Ni8Rh6Zn (P-1) | r²SCAN | Ni 3d projected DOS at the Fermi level (states/eV per Ni atom): 0.97 | Rh 4d projected DOS at the Fermi level (states/eV per Rh atom): 0.97 | Zn 3d projected DOS at the Fermi level (states/eV per Zn atom): 0.020
RhIrSi (#216) | r²SCAN | Rh 4d projected DOS at the Fermi level (states/eV per Rh atom): 0.82 | Ir 5d projected DOS at the Fermi level (states/eV per Ir atom): 0.92 | Si 3p projected DOS at the Fermi level (states/eV per Si atom): 0.18